First-principles data

According to r2SCAN+SOC, ordered AgAlTe₁.₅Se₀.₅ [C2] has a 900 K conductivity-to-relaxation-time ratio (undoped) of 0.00029 ×10¹⁸ per Ω m s.
According to r2SCAN+SOC, HgSbAs [R3m] (remark: The undoped crystal's own electrons and holes change the coefficient by 10 μV/K or more up to 10²¹ per cm³ at 300 K, up to 10²¹ at 600 K and up to 10²¹ at 900 K, and the second set's often at heavier doping and lower temperature too. Those values, of which some even have their sign reversed, hang on the overlap, and on giving electrons and holes the same relaxation time. r2SCAN can close a real gap. HSE06 gives these bands no gap) has a 300 K conductivity-to-relaxation-time ratio (undoped) of 130 ×10¹⁸ per Ω m s, a 600 K conductivity-to-relaxation-time ratio (undoped) of 130 ×10¹⁸ per Ω m s and a 900 K conductivity-to-relaxation-time ratio (undoped) of 140 ×10¹⁸ per Ω m s.
At the HSE06+SOC level, Sr4Bi2S [Cmce] shows an undoped electrical conductivity over relaxation time along the a axis at 300 K of 3.5e-06 ×10¹⁸ per Ω m s, an undoped electrical conductivity over relaxation time along the a axis at 600 K of 0.0043 ×10¹⁸ per Ω m s, an undoped electrical conductivity over relaxation time along the a axis at 900 K of 0.061 ×10¹⁸ per Ω m s, an intrinsic electrical conductivity in the b direction divided by the relaxation time at 300 K of 3.8e-06 ×10¹⁸ per Ω m s, an intrinsic electrical conductivity in the b direction divided by the relaxation time at 600 K of 0.0047 ×10¹⁸ per Ω m s and an intrinsic electrical conductivity in the b direction divided by the relaxation time at 900 K of 0.066 ×10¹⁸ per Ω m s.
According to HSE06+SOC, BaIn₂Te₄ [Cccm] has a 900 K conductivity-to-relaxation-time ratio (undoped) of 0.00087 ×10¹⁸ per Ω m s.
At the r2SCAN+SOC level, GaAl₂Te₃ [C2/m] shows an intrinsic conductivity per unit relaxation time (σ/τ) along the best-conducting principal axis at T = 900 K of 0.00076 ×10¹⁸ per Ω m s, a second-largest eigenvalue of the σ/τ tensor at zero doping and 900 K of 0.00058 ×10¹⁸ per Ω m s and a σ3/τ (undoped, 900 K) of 0.00046 ×10¹⁸ per Ω m s.
At the r2SCAN+SOC level, ZrP2 [Pnma] (remark: The undoped crystal's own electrons and holes change the coefficient by 10 μV/K or more up to 10²¹ per cm³ at 300 K, up to 10²¹ at 600 K and up to 10²¹ at 900 K, and the second set's often at heavier doping and lower temperature too. Those values, of which some even have their sign reversed, hang on the overlap, and on giving electrons and holes the same relaxation time. r2SCAN can close a real gap. HSE06 gives these bands no gap) shows an undoped electrical conductivity over relaxation time along the a axis at 300 K of 140 ×10¹⁸ per Ω m s, an undoped electrical conductivity over relaxation time along the a axis at 600 K of 130 ×10¹⁸ per Ω m s, an undoped electrical conductivity over relaxation time along the a axis at 900 K of 130 ×10¹⁸ per Ω m s, an intrinsic electrical conductivity in the b direction divided by the relaxation time at 300 K of 120 ×10¹⁸ per Ω m s, an intrinsic electrical conductivity in the b direction divided by the relaxation time at 600 K of 120 ×10¹⁸ per Ω m s and an intrinsic electrical conductivity in the b direction divided by the relaxation time at 900 K of 130 ×10¹⁸ per Ω m s.
According to r2SCAN+SOC, ZnGa2Te4 [P-42m] (remark: The undoped crystal's own electrons and holes change the coefficient by 10 μV/K or more up to 10¹⁸ per cm³ at 900 K, and the second set's often at heavier doping and lower temperature too. Those values hang on the gap, and on giving electrons and holes the same relaxation time. r2SCAN usually makes a gap too narrow. HSE06 gives these bands a gap of 1.08 eV) has an undoped electrical conductivity over relaxation time along the a axis at 600 K of 0.0026 ×10¹⁸ per Ω m s, an undoped electrical conductivity over relaxation time along the a axis at 900 K of 0.066 ×10¹⁸ per Ω m s, an intrinsic electrical conductivity in the c direction divided by the relaxation time at 600 K of 0.0031 ×10¹⁸ per Ω m s and an intrinsic electrical conductivity in the c direction divided by the relaxation time at 900 K of 0.076 ×10¹⁸ per Ω m s.
According to r2SCAN+SOC, chalcopyrite CdSiP₂ has an undoped electrical conductivity over relaxation time along the a axis at 900 K of 0.00031 ×10¹⁸ per Ω m s and an intrinsic electrical conductivity in the c direction divided by the relaxation time at 900 K of 0.00022 ×10¹⁸ per Ω m s.
According to HSE06+SOC, CuPtAsS2 [Cmc21] has an undoped electrical conductivity over relaxation time along the a axis at 300 K of 0.00052 ×10¹⁸ per Ω m s, an undoped electrical conductivity over relaxation time along the a axis at 600 K of 0.096 ×10¹⁸ per Ω m s, an undoped electrical conductivity over relaxation time along the a axis at 900 K of 0.75 ×10¹⁸ per Ω m s, an intrinsic electrical conductivity in the b direction divided by the relaxation time at 300 K of 0.00027 ×10¹⁸ per Ω m s, an intrinsic electrical conductivity in the b direction divided by the relaxation time at 600 K of 0.049 ×10¹⁸ per Ω m s and an intrinsic electrical conductivity in the b direction divided by the relaxation time at 900 K of 0.37 ×10¹⁸ per Ω m s.
According to r2SCAN+SOC, Cd₂ZnTe₂Se [Cmc2₁] has an undoped electrical conductivity over relaxation time along the a axis at 600 K of 3.6e-05 ×10¹⁸ per Ω m s, an undoped electrical conductivity over relaxation time along the a axis at 900 K of 0.0030 ×10¹⁸ per Ω m s, an intrinsic electrical conductivity in the b direction divided by the relaxation time at 600 K of 3.4e-05 ×10¹⁸ per Ω m s, an intrinsic electrical conductivity in the b direction divided by the relaxation time at 900 K of 0.0029 ×10¹⁸ per Ω m s, an intrinsic electrical conductivity in the c direction divided by the relaxation time at 600 K of 3.6e-05 ×10¹⁸ per Ω m s and an intrinsic electrical conductivity in the c direction divided by the relaxation time at 900 K of 0.0031 ×10¹⁸ per Ω m s.
According to r2SCAN+SOC, CoSbS [Pbca] (remark: The undoped crystal's own electrons and holes change the coefficient by 10 μV/K or more up to 10¹⁹ per cm³ at 600 K and up to 10²⁰ at 900 K, and the second set's often at heavier doping and lower temperature too. Those values, of which some even have their sign reversed, hang on the gap, and on giving electrons and holes the same relaxation time. r2SCAN usually makes a gap too narrow. HSE06 gives these bands a gap of 1.32 eV) has an undoped electrical conductivity over relaxation time along the a axis at 300 K of 2.1e-05 ×10¹⁸ per Ω m s, an undoped electrical conductivity over relaxation time along the a axis at 600 K of 0.029 ×10¹⁸ per Ω m s, an undoped electrical conductivity over relaxation time along the a axis at 900 K of 0.41 ×10¹⁸ per Ω m s, an intrinsic electrical conductivity in the b direction divided by the relaxation time at 300 K of 1.2e-05 ×10¹⁸ per Ω m s, an intrinsic electrical conductivity in the b direction divided by the relaxation time at 600 K of 0.021 ×10¹⁸ per Ω m s and an intrinsic electrical conductivity in the b direction divided by the relaxation time at 900 K of 0.32 ×10¹⁸ per Ω m s.
At the HSE06+SOC level, Cu₂ZnSnTe₃Se [Cm] shows a σ3/τ (undoped, 300 K) of 0.0033 ×10¹⁸ per Ω m s, a σ3/τ (undoped, 600 K) of 0.14 ×10¹⁸ per Ω m s and a σ3/τ (undoped, 900 K) of 0.69 ×10¹⁸ per Ω m s.